Calculated properties

Mg4Pd5Sb4 (R3m, #160) was studied in r2SCAN+rVV10, where its bulk modulus B equals 100 GPa.
Cs3Sc7Zr3S15 (Cm, #8) was studied in DFT-r2SCAN, where its bulk modulus B equals 46 GPa.
Within DFT-r2SCAN, MnPd3Zn2 (P2/m, #10) is found to have a bulk modulus B of 153 GPa.
Within DFT-r2SCAN, AgInSnSe2S2 (Imma) is found to have a bulk modulus B of 64 GPa.
Zn2Be2SeS3 (Pmn21) was studied in DFT-r2SCAN, where its bulk modulus B equals 82 GPa.
Within DFT-r2SCAN, PbSi2O5 (Pnma, #62) is found to have a bulk modulus B of 37 GPa.
TaCoSi (F-43m) was studied in DFT-r2SCAN, where its bulk modulus B equals 219 GPa.
Ba8Pd8O23 (P-1, #2) was studied in DFT-r2SCAN, where its bulk modulus B equals 72 GPa.